Simulation summary

Within r2SCAN+rVV10, polar orthorhombic HfO2 (space group 29) with cation-site Ho at 18.8% and compensating O vacancies on 4.69% of the O sublattice (fully relaxed, single Hf26Ho6O61 SQS) (remark: the polar phase is strongly distorted) is found to have a ⟨Z*⟩ of Ho of 3.94 e, a ⟨Z*⟩ of Hf of 5.12 e and a ⟨Z*⟩ of O of -2.57 e.